Computed values

Compound; Symmetry; Method; Bulk elastic modulus [GPa]
Mg3RhIn; Cmcm, #63; r2SCAN; 70
SrScZn4; P6/mmm, #191; r2SCAN; 58
YMg2Cu3; P63/mmc; r2SCAN; 72
ZrAuZn11; C2/m, #12; r2SCAN; 112
Cu3SbSe4; Pmn21; r2SCAN; 65
Sc5Ag4Au; P4/mmm, #123; r2SCAN; 94
Mg2CuAuAs2; Pm, #6; r2SCAN; 86
Sr3BiSe4; I4/mmm; r²SCAN+rVV10; 50
BaSn2Bi; Cmcm, #63; r²SCAN+rVV10; 34
Ca5CuAg4; P4/mmm, #123; r2SCAN; 41
La4AsSe3; Cmmm; r²SCAN+rVV10; 74
CrRu6Al5; Cmmm; r2SCAN; 235
La4Ni2In3; P2/m, #10; r2SCAN; 52
FeH2P3O10; P21/c, #14; r²SCAN+U; 34
CrFe8; I4/mmm; r2SCAN; 163
AgAsTeO6; P-31c, #163; r2SCAN; 92